First-principles data

Formula & Case & Theory & Effective coordination number of Sn & Mean bond length of Sn [Å] & Effective coordination number of Zr & Mean bond length of Zr [Å] & Effective coordination number of O & Mean bond length of O [Å] \\
\hline
Sn-substituted Pbca ZrO$_{2}$ (antipolar orthorhombic), Sn/(all cations) = 6.25% & clamped to the polar phase's (111) plane at -2% biaxial strain, in its own lowest orientation, one quasi-random Zr30Sn2O64 cell & r2SCAN+rVV10 & 6.8 & 2.115 & 6.8 & 2.137 & 3.4 & 2.133 \\